Simulation summary

At the SevenNet-0 (machine-learned potential) level, Rb2NaNbSe4 (I-42m) shows a lowest zone-center optical phonon frequency (negative if imaginary) of 33.06 1/cm.
At the DFT-PBEsol level, rhombohedral GeSi7 (R3, rhombohedral) shows a C33 of 167.2 GPa, a C44 of 59.26 GPa, a Poisson's ratio (Hill) of 0.222, a H_V (empirical estimate) of 8.974 GPa, an isotropic aggregate V_P of 7.375 km s⁻¹ and a transverse sound velocity v_t of the polycrystalline aggregate of 4.410 km s⁻¹.
At the r2SCAN0 level, 27R-silicon carbide (R3m, rhombohedral) shows a theoretical energy band gap of 3.92 eV. Experimentally, SiC (phase not stated) has a band gap of 2.3 eV (298 K, one of two polymorphs).
At the DFT-PBEsol level, hexagonal SrHgSn (P63mc, hexagonal) (-1% uniaxial strain along [0001]) (remark: without LO-TO splitting) shows a highest Γ-point phonon frequency of 141 1/cm.
At the DFT-PBEsol level, orthorhombic Cs4Ag2PAs (Amm2, orthorhombic) (remark: doubtful) shows an average electron effective mass of 0.36 m0.
According to HSEsol, cubic CaIn3 (Pm-3m, cubic) has a lowest zone-center optical phonon frequency (negative if imaginary) of 77.23 1/cm.
At the PET-OMAD-S+D3(BJ) (machine-learned potential) level, Lu2Sc2S4BrCl3 (Fmm2) shows a volume of 22.9 Å³/atom.
At the SCAN level, PdPtNi2 (P4/mmm) (on the lattice of FePtNi2) shows a net magnetic moment μ of 0.60 μ_B/atom.
According to DFT-PBEsol, Zn2Mg2SeTe3 (R3m) (+2% uniaxial strain along [11-20]) has a volume of 29.0 Å³/atom.
At the DFT-PBEsol level, trigonal Ti3Pt3Sn2Si (P3m1, trigonal) (remark: doubtful) shows a one-third of the trace of the high-frequency dielectric tensor of 19.57, an average lattice thermal conductivity at 300 K of 13.13 W/mK, a basal-plane (⊥ c) lattice thermal conductivity at T = 300 K of 13.90 W/mK, a lattice thermal conductivity in the c direction at 300 K of 11.60 W/mK, an average lattice thermal conductivity of the isotopically pure crystal at 300 K of 13.35 W/mK and a long-wavelength refractive index n_∞ averaged over polarisation directions of 4.424.
According to DFT-HSE06, orthorhombic TaNb3Mo4 (Pmmm, orthorhombic) (-0.8% uniaxial strain along [010]) has a theoretical energy band gap of 0.00 eV.
At the N12 level, LiCd2InTe2Se2 (Fmm2) shows a volume of 30.3 Å³/atom.
According to rev-vdW-DF2, Ag3CuAu2Sn2 (Amm2) has a density of electronic states g(E) within roughly 0.2 eV on either side of the Fermi level of 0.275 states/eV per atom.
According to DFT-r2SCAN, cubic Cs2FeCdC6N6 (Fm-3m, cubic) (at 2 GPa) has a volume of 18.7 Å³/atom.
At the PBEsol+D3 level, delafossite copper indium oxide (+1.5% uniaxial strain along [11-20]) shows a lowest zone-center optical phonon frequency (negative if imaginary) of 116.5 1/cm.
At the DFT-r2SCAN level, CaHN (Pnma) (remark: without LO-TO splitting) shows a highest Γ-point phonon frequency of 3357 1/cm.
According to LAK, orthorhombic PbSi5 (Imm2, orthorhombic) (remark: doubtful: it includes the strain energy of another functional's geometry) has an E_form of 0.23 eV/atom.
At the EV93 level, orthorhombic Rb2ZnI3Cl (Immm, orthorhombic) shows an average electron effective mass of 0.49 m0.
At the vdW-DF2 level, Sr2PdGa3 (P-6m2) shows a density of electronic states g(E) within roughly 0.4 eV on either side of the Fermi level of 0.635 states/eV per atom.
According to DFT (LDA), cubic Hf2MnRu (Fm-3m, cubic) (on the lattice of Ta2MnRu) has a density of electronic states g(E) within roughly 0.2 eV on either side of the Fermi level of 0.809 states/eV per atom, an average Fermi velocity of 4.033 10⁵ m/s and a largest atomic spin magnetic moment of 0.001 μB.
According to DFT-r2SCAN, MgSrAu2Zn2 (P-3m1) (remark: doubtful) has a c-axis ρ_e-ph at 300 K of 33.65 μΩ·cm.
At the SCAN+rVV10 level, trigonal Ge2SSe2Te (P3m1, trigonal) shows an E_form of -0.08 eV/atom.
According to OFR2, cubic ScAgZnAl (F-43m, cubic) (+1% biaxial strain in the (001) plane) has an average Fermi velocity of 8.036 10⁵ m/s, a strain energy per atom of 0.671 meV atom⁻¹ and a mean in-plane stress σ_∥ (positive = tensile) of 0.674 GPa.
According to PET-OMat-S (machine-learned potential), orthorhombic PtPd2 (Cmcm, orthorhombic) has a volume of 15.3 Å³/atom.